| Formula | Space group | System | Method | Result |
|---|---|---|---|---|
| Zn₂MgO₃ | I4̄m2, #119 | biaxial ε∥ = -1.5%, (110) plane | rigid-ion Morse (force field) | strain energy 1.331 meV/atom; average in-plane normal stress (+ tensile, − compressive) -1.246 GPa |
| titania-II | Pbcn, #60 | applied [001]–[100] shear of +5.4% | rigid-ion Morse (force field) | strain energy 12.62 meV/atom; shear stress σs 7.187 GPa |